Task: estimate the DFT-r2SCAN result for the (101) surface of Zr2Zn (I4/mmm) (ending in Zr over Zn).
Answer: surface energy γ 1.88 J m⁻²